CuZn2P2O8 (P-1), neutral O vacancy (site 3 of 4), 26-atom cell by PBEsol+DMFT → largest lasting moment of a d shell in the paramagnet 0.741 μB, largest instantaneous moment of a d shell 0.947 μB